First-principles data

When the reaction Ru(tmm)(CO)3 → Ru(tmm)(CO)2* + CO* (Ru(tmm)(CO)3 = tricarbonyl(trimethylenemethane)ruthenium) at a full inhibitor layer of bis(dimethylamino)dimethylsilane (bound by SiMe2(NMe2)2 → SiC6H17N2* + ½ H2; 2.0 per nm²), less one molecule per cell, on Mo (110), bare (cell footprint 1.54 nm²) is calculated with r²SCAN+rVV10 (remark: not checked against measurements; an unconfirmed saddle; the inhibitors move aside, over an unknown barrier), the E<sub>TS</sub> relative to the separated reactants is -5.00 eV, the ΔE‡ (from the adsorbed state) is 0.38 eV and the ΔE<sub>TS</sub> = E<sub>TS</sub>(with inhibitor) − E<sub>TS</sub>(without inhibitor), best site on each surface is 0.35 eV.